Computed values

Formula	Space group	Theory	Atomic volume [Å³ per atom]
Cu2BeSiO4	I-42m, No. 121	r2SCAN+rVV10	9.5
CsCa3Ge4	Pmmn, No. 59	r2SCAN	28.1